First-principles data

Within DD-RSH-CAM, Se on O's site in rutile TiO2 (P42/mnm) is found to have a distance from the Se atom to its nearest neighbour, O (charge +6) of 1.68 Å, a displacement of the Se atom from the lattice site (charge +6) of 1.61 Å, a distance from the Se atom to its nearest neighbour, O (charge +4) of 1.72 Å, a displacement of the Se atom from the lattice site (charge +4) of 1.52 Å, a distance from the Se atom to its nearest neighbour, Ti (charge 0) of 2.38 Å and a displacement of the Se atom from the lattice site (charge 0) of 0.51 Å. Within LAK on r2SCAN geometries, an O atom (bonded to 1 In and 2 Ga; 3.06 Å from the defect) at an O vacancy holding one H (charge +1; as H on metal; the missing O was bonded to 3 Ga; nearest metals Ga at 1.8 Å, Ga at 2.0 Å, Ga at 2.2 Å, Ga at 3.1 Å and Zn at 3.1 Å) in amorphous oxide with a metal composition of In:Ga:Zn = 1:4:1 (remark: such values missed their lab check; a learned potential made the glass) is found to have a quadrupole coupling C_Q of ¹⁷O of 5.17 MHz. Within r2SCAN+rVV10//rev-vdW-DF2, the dissociation of adsorbed CH2CH into adsorbed CH2C and H on Ru(10-15) (remark: the same calculation in rev-vdW-DF2 missed its lab check) is found to have an activation barrier from the adsorbed reactant of 0.34 eV. Within DD-RSH-CAM, Cr_i in ceria (CeO2) (Fm-3m) (remark: a lower state may be missing; less sure for a partly filled d or f shell; r2SCAN misplaces the host's 4f levels; a charge may not be stable; an unsure finite-size correction; this method missed its lab check) is found to have a transition level above valence band (+6/+5) of 0.10 eV and a transition level below conduction band (+6/+5) of 5.04 eV. F_O in cubic scandium oxide was studied in DD-RSH-CAM (remark: a charge may not be stable; the host's gap may be too wide; this method missed its lab check), where its transition level above valence band (+1/0) equals 6.38 eV, its transition level below conduction band (+1/0) equals 0.90 eV, its transition level above valence band (0/-1) equals 6.45 eV and its transition level below conduction band (0/-1) equals 0.82 eV. Within DFT (r2SCAN), an H interstitial located at the Sigma 5 (310)[001] symmetric tilt boundary in fluorite CoSi2 (solute concentration at the boundary of 1 atom/0.89 nm²) (remark: not checked against measurements; the host has moments that may be an artifact; the fracture surfaces are metastable) is found to have a Rice-Wang change in the work of separation per solute atom (negative if embrittling) (solute left where the cleavage finds it) of -0.61 eV, a change in the work of separation per area (solute left where the cleavage finds it) of -0.11 J/m² and a free-surface segregation energy from an interstitial site in bulk CoSi2 (negative if bound) (solute left where the cleavage finds it) of -1.45 eV. Within PBE0-D3(BJ)//ωB97X-D3(BJ), the reactant complex of the gas-phase reaction MoO2Br2 + B(OH)(OSiH3)2 → MoO(OB(OSiH3)2)(OH)Br2 (singlet; second reactant: a molecular model of boron's hydroxyl; surface modeled: silica) (remark: not checked against measurements) is found to have an enthalpy at 298 K relative to the separated reactants of -25.8 kJ/mol. Bis(cyclopentadienyl)ruthenium adsorbed on non-crystalline Al2O3 with 7.2 surface OH groups per square nanometer (1.11 nm² of surface per supercell) was studied in transition-state theory on optB88-vdW//r2SCAN+rVV10 (remark: not checked against measurements; one patch of a glass that a learned potential made; the slab has a lower form), where its Arrhenius activation energy of molecular desorption (250 °C) equals 0.91 eV, its log10 of the rate constant of molecular desorption in s⁻¹ (150 °C) equals 5.5, its log10 of the rate constant of molecular desorption in s⁻¹ (250 °C) equals 7.6, its log10 of the rate constant of molecular desorption in s⁻¹ (350 °C) equals 9.0 and its log10 of the rate constant of molecular desorption in s⁻¹ (450 °C) equals 10.0. A surface Y atom (bonded to 5 O, and to O of the adsorbate; 1.0 Å below the adsorbate-free surface's top heavy atom) beside reacted MoO2Cl2 (split into ClMoO2 (on O and Y) and Cl (on Y)) on clean bixbyite Y2O3(111) surface (adsorbate coverage of 0.52 per nm²) was studied in r2SCAN ΔSCF on r2SCAN+rVV10 geometries (remark: its lab check passed, but had no case like this; other products may be lower; less sure for a transition metal in a compound), where its core-level Y 3d5/2 binding-energy shift (relative to the substrate's own line) equals 0.46 eV, its initial-state part of the Y 3d5/2 shift (relative to the substrate's own line) equals 0.40 eV and its final-state (screening) part of the Y 3d5/2 shift (relative to the substrate's own line) equals 0.06 eV. Within harmonic transition-state theory on r2SCAN+rVV10//rev-vdW-DF2, the dissociation of adsorbed CH2NC into adsorbed CHNC and H on Ir(111) (remark: the same calculation in rev-vdW-DF2 missed its lab check on barriers) is found to have a log10 of the forward rate constant in s⁻¹ (200 °C) of 5.7, a log10 of the forward rate constant in s⁻¹ (300 °C) of 6.8, a log10 of the forward rate constant in s⁻¹ (400 °C) of 7.5 and a log10 of the backward rate constant in s⁻¹ (300 °C, per site at unit coverages) of 6.8. Within HISS, O at an interstitial site in amorphous In-Ga oxide (In:Ga = 2:1 at. ratio) (at a site where it rests at charge 0 as a peroxide ion, with O bonded to Ga at 2.14 Å, In at 2.24 Å, In at 2.44 Å, and O bonded to Ga at 2.05 Å, In at 2.23 Å, In at 2.40 Å, In at 2.63 Å, Fermi level at the conduction band minimum, against ½O2) (remark: a learned potential made the glass; not checked against measurements, and a related check on crystals missed; a single hole may be bound too weakly; one site in one model) is found to have a formation energy (charge -1) of -0.11 eV. A nearest-neighbor Al_Hf–H_i pair in ordered Hf0.5Zr0.5O2 (Pc) (polar orthorhombic phase, Hf and Zr in alternate (001) planes, charge -2, C1 symmetry, local vibrational mode: the highest of 3) was studied in DFT (r2SCAN), where its harmonic wavenumber equals 1550 cm-1, its harmonic wavenumber (96-site cell, one k-point) equals 1537 cm-1 and its harmonic wavenumber (D in place of the defect's H) equals 1110 cm-1. gaseous Ag(PF3) (name: (trifluorophosphine)silver) was studied in ωB97X-D3(BJ), where its Ag-P distance equals 2.711 Å. Within DD-PBE0, H_i in a-In-Ga-Zn-O (In:Ga:Zn = 5:1:6) (Δμ = 0 relative to ½H2, E_F = CBM, sample 3 with 162 atoms) (remark: a learned potential made the glass; not checked against measurements; includes a lasting rearrangement of the glass) is found to have a formation energy at the most stable site (charge -1, as a hydroxyl beside two trapped electrons) of -0.26 eV. Within harmonic transition-state theory on RPBE//rev-vdW-DF2, AlH3I* dissociation to AlH2I* + H* on the Al3Sc(111) surface exposing both Al and Sc (remark: a pose with a barely broken bond is lower; the saddle has no imaginary mode on a rigid slab) is found to have a log10 of the forward rate constant in s⁻¹ (200 °C) of 12.5, a log10 of the forward rate constant in s⁻¹ (300 °C) of 12.5 and a log10 of the forward rate constant in s⁻¹ (400 °C) of 12.5. Within PBEsol on rescaled r2SCAN geometries, B trapped at a vacancy in W (Im-3m) (B next to 5 W) (remark: not checked against measurements) is found to have a binding energy of interstitial B to the vacancy (positive if they attract, without zero-point energy) of 2.92 eV and a binding energy of interstitial B to the vacancy (positive if they attract, with zero-point energy from r2SCAN) of 3.00 eV. the product complex for the gas-phase ligand-exchange reaction IrF6 + Al(CH3)2Cl → IrClF5 + Al(CH3)2F (multiplicity = 4) was studied in r2SCAN-D4//ωB97X-D3(BJ) (remark: not checked against measurements; strong spin-orbit coupling is left out), where its enthalpy at 298 K relative to the separated reactants equals -246.0 kJ/mol. Sb-doped 3C-SiC (F-43m) with 6.25% of the C sites substituted (3.0×10²¹ cm⁻³) (neutral dopants on a regular lattice, r2SCAN cell of the dopant-free crystal, SOC off) was studied in LAK on r2SCAN geometries (remark: not checked against measurements), where its dopant scattering potential for electrons (rms matrix element times cell volume, between states 1.44 Å⁻¹ apart and 0.00 eV from the band edge) equals 150 eV Å³. Within CCSD(T)//ωB97X-D3(BJ), the dissociative (e,2e) ionization of gas-phase Ba(OH)2 to OH⁺ and neutral Ba(OH) (remark: not checked against measurements) is found to have a thermochemical threshold energy at 0 K of 17.43 eV. Substitutional Cr on the Al sublattice at an anti-phase boundary on (112) in ruthenium aluminide (RuAl) (Pm-3m) (shift vector 1/2[11-1], laterally offset from the ideal fault structure) was studied in RPBE on r2SCAN geometries (remark: not checked against measurements; this method finds another magnetic state), where its segregation energy (on the site nearest the fault plane, negative if bound) equals -0.289 eV. Cleavage on the (10-11) plane of SiO2 (P3121) (α-quartz structure, a corrugated cut whose sides interlock by 0.76 Å, with O outermost on both sides) was studied in DFT (r2SCAN) (remark: this cut was chosen for its relaxed work, and a flat one may break fewer bonds; the indices depend on the axes' setting, which may be turned 180° about c from the usual one), where its density of broken bonds equals 5.9 per nm². rutile-structured TiO2 with 2 bismuth substituted for titanium and 1 missing oxygen atom per 16 formula units (energetically most favorable arrangement found, stress-free monoclinic cell (Cm), referred to ideal rutile axes with a ≤ b) was studied in DFT (LDA) (remark: not checked against measurements; the rutile cell can't hold a distortion that may lower it), where its lattice constant a equals 4.588 Å, its lattice constant b equals 4.588 Å, its lattice constant c equals 2.999 Å, its volume per formula unit equals 31.56 Å³ and its largest deviation of a cell angle from 90° equals 0.3 degrees. the gas-phase dissociative electron attachment e⁻ + GaMe(OEt) → GaMe + OEt⁻ was studied in CCSD(T)//ωB97X-D3(BJ) (remark: not checked against measurements), where its thermochemical threshold energy at 0 K equals 0.69 eV. Within DFT (r2SCAN), SnSr (Cmcm) (r2SCAN-optimized geometry with lattice parameters c < a < b) is found to have a product ρλ of resistivity and mean free path (constant mean free path, along a) of 40.2 ×10⁻¹⁶ Ω m², a product ρλ of resistivity and mean free path (constant mean free path, along b) of 76.6 ×10⁻¹⁶ Ω m², a product ρλ of resistivity and mean free path (constant mean free path, along c) of 27.7 ×10⁻¹⁶ Ω m² and a product ρλ of resistivity and mean free path (constant mean free path, from the conductivity's mean over directions) of 40.5 ×10⁻¹⁶ Ω m².